Calculated properties

Crystal & Space group & Case & Method & Remark & Defect formation enthalpy ΔH_f [eV] \\
\hline
monoclinic K2Li3Br5 & C2/m & point defect Va(Br)^0 (site 2 of 3), 30-atom cell, from the pure elements & HSE06 hybrid DFT & doubtful: it includes the strain energy of another functional's geometry & 4.29 \\
monoclinic CuIn2S2Se2 & C2 & point defect Se(Cu)^0, 35-atom cell, from the pure elements & HSE06 hybrid DFT & doubtful: it includes the strain energy of another functional's geometry & 0.71 \\
monoclinic La3Ru2Sn7 & P2/m & point defect La(i)^0, 24-atom cell, from the pure elements & DFT (PBEsol) & - & 2.11 \\
monoclinic Sr2HfTiO6 & C2/m & point defect F(i)^0, 30-atom cell, from the pure elements & vdW-DF-cx & doubtful: it includes the strain energy of another functional's geometry & -0.43 \\